DFT results

La2AcIn [P4/mmm]
functional: r²SCAN+rVV10
formation enthalpy: -0.34 eV/atom

Na2LiSn3 [I41/amd]
functional: r²SCAN
formation enthalpy: -0.27 eV/atom

orthorhombic germanium disulfide
functional: r²SCAN+rVV10
formation enthalpy: -0.39 eV/atom
lab value: GeS2 (phase not stated): formation enthalpy = -125.4 kJ/mol (298 K)

SnP2S6 [C2]
functional: r²SCAN+rVV10
formation enthalpy: -0.37 eV/atom

NbSe3 [Immm]
functional: r²SCAN+rVV10
formation enthalpy: -0.75 eV/atom

Ba2BiSb2 [Immm]
functional: PBEsol
formation enthalpy: -0.89 eV/atom

KBaNiGa [Cmcm]
functional: r²SCAN
formation enthalpy: -0.25 eV/atom

CN [Pnnm]
functional: r²SCAN
formation enthalpy: 0.40 eV/atom

Lu4SnCN2 [P3m1]
functional: PBE
formation enthalpy: -1.10 eV/atom

Ba2AsCl [P63/mmc]
functional: r²SCAN+rVV10
formation enthalpy: -1.94 eV/atom

TlFe3Te3 [P63/m], no spin
functional: r²SCAN+rVV10
formation enthalpy: 0.21 eV/atom

Rb2OTe [P321]
functional: r²SCAN
formation enthalpy: -1.43 eV/atom